When cubic CdS (space group No. 216) (+2% uniaxial strain along [110]) is calculated with r²SCAN, the harmonic mean of the directional hole effective masses is 0.377 m_e, the total energy per atom referenced to zero strain is 1.493 meV/atom and the stress along the uniaxial loading direction (positive for tension) is 0.946 GPa. As measured, unstrained CdS (wurtzite, zincblende) has a hole mass of 0.8 m_e (300 K).